Simulation summary

GGA-PBEsol gives Ba1 Ge1 (space group Cmcm) (+2% uniaxial strain along [001]) (remark: doubtful) a ⟨v<sub>F</sub>⟩ of 3.251 10⁵ m/s.
LDA gives Ge3C (space group P3m1) (-0.8% biaxial strain in the (0001) plane) (remark: doubtful) a ⟨v<sub>F</sub>⟩ of 4.679 10⁵ m/s.
GGA-PBEsol gives Ni1 O2 Pt1 (space group R-3m) (remark: not the ground state; doubtful) a ⟨v<sub>F</sub>⟩ of 3.581 10⁵ m/s.
GGA-PBEsol gives TiCo2Be (space group Fm-3m) a ⟨v<sub>F</sub>⟩ of 3.271 10⁵ m/s.
r2SCAN+D3(BJ) predicts that CuSnO2 (space group P4mm) (-1.2% biaxial strain in the (001) plane) has a ⟨v<sub>F</sub>⟩ of 5.394 10⁵ m/s, a total energy per atom referenced to zero strain of 5.393 meV per atom and an average of the two in-plane principal stresses (tension taken as positive) of -3.756 GPa.
r²SCAN gives Ge2 Si1 (space group I4/mmm) a ⟨v<sub>F</sub>⟩ of 11.72 10⁵ m/s and a relative energy vs. the P3m1 polymorph of 608.8 meV per atom.
vdW-DF-C09 predicts that Fe2 Ni1 Pd1 (space group P4/mmm) (+1.5% biaxial strain in the (001) plane) (remark: doubtful) has a ⟨v<sub>F</sub>⟩ of 4.660 10⁵ m/s.
GGA-PBEsol predicts that L12 Ni<sub>3</sub>Ge has a ⟨v<sub>F</sub>⟩ of 1.647 10⁵ m/s.
GGA-PBE predicts that Mo1 N2 Ti1 (space group P-3m1) (+0.5% biaxial strain in the (0001) plane) has a ⟨v<sub>F</sub>⟩ of 3.302 10⁵ m/s, a total energy per atom referenced to zero strain of 0.953 meV per atom and an average of the two in-plane principal stresses (tension taken as positive) of 3.036 GPa.
GGA-PBE predicts that In1 Se1 (space group P6<sub>3</sub>/mmc) (remark: doubtful) has a ⟨v<sub>F</sub>⟩ of 5.959 10⁵ m/s.
revPBE gives L12 TiPd<sub>3</sub> a ⟨v<sub>F</sub>⟩ of 2.333 10⁵ m/s.
LDA gives TiNbN2 (space group P4/mmm) (remark: doubtful) a ⟨v<sub>F</sub>⟩ of 7.770 10⁵ m/s.
GGA-PBE predicts that ordered Mg<sub>0.75</sub>Hg<sub>0.25</sub> (space group Pm-3m) (on the lattice of Mg3In) (remark: doubtful) has a ⟨v<sub>F</sub>⟩ of 10.08 10⁵ m/s.
optB88-vdW gives In1 Li1 (space group R-3m) (remark: doubtful) a ⟨v<sub>F</sub>⟩ of 8.179 10⁵ m/s.
PBEsol+D3 predicts that Al1 In1 N1 Sb1 (space group P3m1) (remark: doubtful) has a ⟨v<sub>F</sub>⟩ of 3.965 10⁵ m/s.
r²SCAN gives Li1 Rh1 (space group P-6m2) (remark: doubtful) a ⟨v<sub>F</sub>⟩ of 3.611 10⁵ m/s.
GGA-PBE predicts that Sc1 Y1 (space group R-3m) (on the lattice of CeY) has a ⟨v<sub>F</sub>⟩ of 2.345 10⁵ m/s.
GGA-PBEsol predicts that Br1 Fe2 P1 (space group R-3m) has a ⟨v<sub>F</sub>⟩ of 1.440 10⁵ m/s and a largest on-site spin moment of 0.996 μ_B.
LDA gives Cl1 Hg2 P1 (space group P3m1) (remark: doubtful) a ⟨v<sub>F</sub>⟩ of 4.456 10⁵ m/s.
GGA-PBE gives hcp Cu a ⟨v<sub>F</sub>⟩ of 9.939 10⁵ m/s.
PW91 predicts that Cu1 Ta1 Zr1 (space group I4mm) (remark: doubtful) has a ⟨v<sub>F</sub>⟩ of 3.046 10⁵ m/s.
RPBE gives L12 Pd3Au (space group Pm-3m) (-1% biaxial strain in the (110) plane) (remark: doubtful) a ⟨v<sub>F</sub>⟩ of 2.522 10⁵ m/s.
r2SCAN+rVV10 predicts that Au1 In3 (space group Immm) (remark: doubtful) has a ⟨v<sub>F</sub>⟩ of 12.02 10⁵ m/s.
r²SCAN gives Bi (space group Fm-3m) a ⟨v<sub>F</sub>⟩ of 12.80 10⁵ m/s.
GGA-PBE predicts that γ-Cu3Sn (space group Fm-3m) (at 3 GPa) has a ⟨v<sub>F</sub>⟩ of 12.54 10⁵ m/s and an enthalpy relative to the Pmmn phase of 56.54 meV per atom.
LDA gives Ce1 Sb1 (space group Fm-3m) (-2% biaxial strain in the (001) plane) a ⟨v<sub>F</sub>⟩ of 0.508 10⁵ m/s and a largest on-site spin moment of 1.073 μ_B. When unstrained Ce1 Sb1 (NaCl structure, Fm-3m) is measured, the ordered moment is 2.06 μB (for Ce).
LDA predicts that Ag1 Al1 Cu1 (space group P3m1) (+4.5% shear strain between [1-100] and [11-20]) has a ⟨v<sub>F</sub>⟩ of 9.317 10⁵ m/s.
rSCAN predicts that Se2 Zr1 (space group Fm-3m) has a ⟨v<sub>F</sub>⟩ of 3.251 10⁵ m/s.
LDA gives Bi1 In2 (space group P6/mmm) a ⟨v<sub>F</sub>⟩ of 9.105 10⁵ m/s.
r²SCAN gives Mo2 Pt1 Rh1 (space group Pmm2) (remark: doubtful) a ⟨v<sub>F</sub>⟩ of 4.353 10⁵ m/s.
r²SCAN gives Ag1 In1 Sn1 (space group Cm) (+2% biaxial strain in the (010) plane) (remark: doubtful) a ⟨v<sub>F</sub>⟩ of 10.40 10⁵ m/s.
LDA predicts that 1T-PtTe<sub>2</sub> (+2% biaxial strain in the (10-10) plane, other dimensions held) (remark: doubtful) has a ⟨v<sub>F</sub>⟩ of 5.272 10⁵ m/s.